Calculations on GeC (germanium carbide) (P-4m2) with PET-OMAD-S (machine-learned potential) (remark: doubtful: it relaxed to a cell whose proportions differ from the given one's by over 8%) yield a volume per atom of 12 A^3/atom.